Computed values

At the r2SCAN+U+rVV10 level, monoclinic In₂TiCl₅ [Cm] shows an average volume per atom of 30.8 Å^3/atom.